Computed values

SrCa2UN4 in Fmm2; r2SCAN; maximum directional lattice thermal conductivity at 300 K from the Boltzmann transport equation with r2SCAN 7.70 W/m·K
CaCd3Se4 in P-43m; r²SCAN+rVV10; maximum directional lattice thermal conductivity at 300 K from the Boltzmann transport equation with r2SCAN 2.23 W/m·K
Ca2Ga2SeS4 in P-3m1; r²SCAN+rVV10; maximum directional lattice thermal conductivity at 300 K from the Boltzmann transport equation with r2SCAN 10.64 W/m·K
YMoN₃ in C2/c; r2SCAN; maximum directional lattice thermal conductivity at 300 K from the Boltzmann transport equation with r2SCAN 8.63 W/m·K
Al₄SnO₈ in C2/m; r2SCAN; maximum directional lattice thermal conductivity at 300 K from the Boltzmann transport equation with r2SCAN 30.85 W/m·K
Rb₂Zn₃S₄ in Ibam; r2SCAN; maximum directional lattice thermal conductivity at 300 K from the Boltzmann transport equation with r2SCAN 1.80 W/m·K
Cu₄GeO₄ in P4₂/n; r2SCAN; maximum directional lattice thermal conductivity at 300 K from the Boltzmann transport equation with r2SCAN 2.35 W/m·K
Li₂MgSnS₄ in I4̄; r2SCAN; maximum directional lattice thermal conductivity at 300 K from the Boltzmann transport equation with r2SCAN 10.96 W/m·K; lattice thermal conductivity enhancement on isotopic purification at 300 K (r2SCAN) 4.4 %
MgBeTe₂ in I4̄2d; r2SCAN; maximum directional lattice thermal conductivity at 300 K from the Boltzmann transport equation with r2SCAN 16.72 W/m·K
BeCdGe₂As₄ in I4̄; r2SCAN; maximum directional lattice thermal conductivity at 300 K from the Boltzmann transport equation with r2SCAN 15.25 W/m·K
Cu₂GaAlS₄ in I4̄; r2SCAN; maximum directional lattice thermal conductivity at 300 K from the Boltzmann transport equation with r2SCAN 8.35 W/m·K
α-beryllium hydride in Ibam; r2SCAN; maximum directional lattice thermal conductivity at 300 K from the Boltzmann transport equation with r2SCAN 18.28 W/m·K
Ag₂MgSiSeS₃ in Cm; r2SCAN; maximum directional lattice thermal conductivity at 300 K from the Boltzmann transport equation with r2SCAN 1.14 W/m·K
Cd3Ti2O7 in Cmc21; r2SCAN; maximum directional lattice thermal conductivity at 300 K from the Boltzmann transport equation with r2SCAN 2.63 W/m·K
PbSb2O6-type strontium metaantimonate in P3̄1m; r2SCAN; maximum directional lattice thermal conductivity at 300 K from the Boltzmann transport equation with r2SCAN 13.01 W/m·K
AgMg₂GaTe₄ in I4̄2m; r2SCAN; maximum directional lattice thermal conductivity at 300 K from the Boltzmann transport equation with r2SCAN 2.75 W/m·K; lattice thermal conductivity enhancement on isotopic purification at 300 K (r2SCAN) 1.36 %
ScAl3N4 in Cm; r2SCAN; maximum directional lattice thermal conductivity at 300 K from the Boltzmann transport equation with r2SCAN 107.47 W/m·K
Cd₃O₂S in Cc; r2SCAN; maximum directional lattice thermal conductivity at 300 K from the Boltzmann transport equation with r2SCAN 4.04 W/m·K; average lattice thermal conductivity κ_L at 300 K without isotope scattering (Boltzmann transport equation, r2SCAN) 3.82 W/m·K; r2SCAN BTE 4ph share of heat-carrying phonon scattering at T = 300 K 18.7 %; mean free path above which phonons carry half of the heat at 300 K (Boltzmann transport, r²SCAN) 23.7 nm; lattice thermal conductivity along the a axis at 300 K from the Boltzmann transport equation with r2SCAN 3.89 W/m·K; lattice thermal conductivity along the b axis at 300 K (BTE, r2SCAN) 3.41 W/m·K
Li3LuP2 in P-3m1; r2SCAN; maximum directional lattice thermal conductivity at 300 K from the Boltzmann transport equation with r2SCAN 4.77 W/m·K
hexagonal Al₄SiC₄; r²SCAN+rVV10; maximum directional lattice thermal conductivity at 300 K from the Boltzmann transport equation with r2SCAN 33.59 W/m·K; increase in lattice thermal conductivity on isotopic purification at 300 K (dispersion-corrected r2SCAN) 0.85 %
stannite-type CuZn₂InS₄; r2SCAN; maximum directional lattice thermal conductivity at 300 K from the Boltzmann transport equation with r2SCAN 13.64 W/m·K
La₃AlTe₆ in Cmc2₁; r²SCAN+rVV10; maximum directional lattice thermal conductivity at 300 K from the Boltzmann transport equation with r2SCAN 1.65 W/m·K
Lu₂ZnSe₄ in Fd3̄m; r2SCAN; maximum directional lattice thermal conductivity at 300 K from the Boltzmann transport equation with r2SCAN 4.19 W/m·K
Nd₂GeBr₂ in P3̄m1; r²SCAN+rVV10; maximum directional lattice thermal conductivity at 300 K from the Boltzmann transport equation with r2SCAN 7.36 W/m·K